Computed values

Calculations on the reaction Al-O + CH3OH → Al-OCH3 + H-O of one molecule with one Al-O bond in non-crystalline Al2O3 (at one 1.73 Å bond picked for a low transition state, with the attacked Al bonded to 4 O, and the leaving O to 3 Al at angles of 127° and 134° to the bond, before the molecule comes) with r²SCAN+rVV10 (remark: a learned potential made the glass) yield a Bader charge on the attacked Al atom of 2.49 e and an AIM charge on the departing oxygen atom of -1.66 e.